- TiSn2S6 (P-3m1): PET-OMat-S+D3(BJ) (machine-learned potential) ΔEf -0.8 eV atom⁻¹